| Formula | Space group | Case | Theory | Remark | Electron band mass [m₀] |
|---|---|---|---|---|---|
| Ga1 Li1 S2 | I-42d, #122 | - | DFT-HSE06 | - | 0.35 |
| Bi1 In1 Nb2 O8 | I-4, #82 | - | DFT-PBEsol | - | 0.98 |
| C5H5ClIN | P21/m, #11 | - | HSE06+D3 | doubtful | 2.83 |
| Mo1 O6 Sr1 Te1 | P312, #149 | - | DFT-PBEsol | - | 1.88 |
| Cs4Rb4ZnHgBi4 | C2/m | - | DFT-PBEsol | - | 0.22 |
| B3 BeS | - | -1.5% biaxial strain in the (111) plane | WC | - | 0.36 |
| C14H12F4Br2N2 | P21/c, #14 | - | optB88-vdW | - | 2.92 |
| HfTi2Pt4Sb4 | Ama2 | - | DFT-PBEsol | - | 0.58 |